DFT results

Formula	Symmetry	Case	Functional	Calculated widest DOS gap near the Fermi level EF [eV]	Calculated gap between the highest occupied and lowest unoccupied levels [eV]
monoclinic In3Al2N3P2	No. 8	neutral In monovacancy (VIn) (site 2 of 3), 30 atoms per supercell	DFT (r2SCAN)	0.892	0.000